DFT results

compound & case & functional & remark & local s spin magnetization inside the PAW sphere [electrons] & p-projected spin density integrated over the atomic PAW sphere [electrons] & spin-up minus spin-down d occupation in the atom's PAW sphere [electrons] \\
\hline
reduced-density amorphous InGaZnO$_{4}$ (ρ = 5.24 g cm⁻³) & In atom (neighbours O at 2.11, 2.11, 2.17, 2.19 and 2.34 Å; H at 2.38 Å; nearest metal Ga at 2.84 Å; 2.38 Å from the defect) at interstitial H (charge 0; as H on metal; nearest metals Zn at 1.8 Å, In at 2.4 Å, Zn at 2.6 Å, In at 2.7 Å and Zn at 2.8 Å) & HSE06 on r2SCAN geometries & a learned potential made the glass; the structure isn't a minimum in HSE06; this form is never the stable one in HSE06 & -0.002 & 0.003 & 0.006 \\